Calculations on Al9CuMoW in P312, No. 149 with MACE-MPA-0 (machine-learned potential) yield an E_f of -0.18 eV atom⁻¹.
With PET-OMat-S (machine-learned potential), we obtain for Ru2YGeP in I4mm, No. 107 a Hill-averaged shear modulus GH of 77.14 GPa, a Young's modulus E in the Hill approximation of 197.2 GPa, a C11 of 265.3 GPa, a C12 of 111.4 GPa, a C13 of 92.35 GPa and a C33 of 220.4 GPa.
With r²SCAN+rVV10, we obtain for WPbSrO6 in P312, No. 149 an average volume per atom of 14.9 A^3/atom.
With PET-MAD-S 1.6 (machine-learned potential), we obtain for YSc4InN6 in Pm an average volume per atom of 12.1 A^3/atom.